Calculated properties

Compound & Space group & Case & Theory & Result & expt. \\
\hline
B2 CoFe & Pm-3m & - & DFT-PBEsol & average DOS within approximately ±0.2 eV of the Fermi level 0.720 states/eV per atom; avg. Fermi velocity v$_F$ 3.867 10⁵ m/s; near-E$_F$ spin polarization -56.95 %; highest spin magnetic moment among all atomic sites 2.742 μB & ordered moment = 2.9 μB (for Fe) \\
Li$_2$PtGa & No. 216 & -3% (110) biaxial strain & DFT (r2SCAN) & average DOS within approximately ±0.2 eV of the Fermi level 0.312 states/eV per atom; avg. Fermi velocity v$_F$ 9.206 10⁵ m/s & - \\
CuInTe$_2$ & No. 123 & - & DFT-PBE & average DOS within approximately ±0.2 eV of the Fermi level 0.466 states/eV per atom; avg. Fermi velocity v$_F$ 7.269 10⁵ m/s & - \\
TiSn2S3Se3 & P3m1 & at 0.5 GPa & DFT-PBEsol & average DOS within approximately ±0.2 eV of the Fermi level 0.109 states/eV per atom & - \\
Zr$_2$Ga$_3$Al$_3$ & No. 119 & +0.8% (001) biaxial strain & DFT (r2SCAN) & average DOS within approximately ±0.2 eV of the Fermi level 0.249 states/eV per atom & - \\
Mn$_3$Ni$_2$AgP$_3$ & No. 38 & (001) in-plane biaxial strain of +1.6%, no out-of-plane cell relaxation & DFT-PBEsol & average DOS within approximately ±0.2 eV of the Fermi level 0.706 states/eV per atom; near-E$_F$ spin polarization -25.37 %; highest spin magnetic moment among all atomic sites 2.432 μB; E(ε) − E(0) 5.662 meV atom⁻¹; ⟨σ$_∥$⟩ (tension positive) 4.812 GPa & - \\
IrPdNi2Si4 & Pm & +1% biaxial strain in the (010) plane & DFT-PBE & average DOS within approximately ±0.2 eV of the Fermi level 0.284 states/eV per atom & - \\
delta′-NbN & No. 194 & ε_[0001] = +1%, uniaxial & DFT-PBE & average DOS within approximately ±0.2 eV of the Fermi level 0.194 states/eV per atom; avg. Fermi velocity v$_F$ 4.553 10⁵ m/s; E(ε) − E(0) 1.762 meV atom⁻¹; axial stress under uniaxial loading (tensile positive) 5.388 GPa & - \\